DFT results

According to PBEsol, Mg6STe4Se (C2) (remark: doubtful: the cell and its end members may not have kept one structure) has an energy of mixing from Mg6SSe5 and Mg6STe5 in the C2/m structure of 11.69 meV/atom.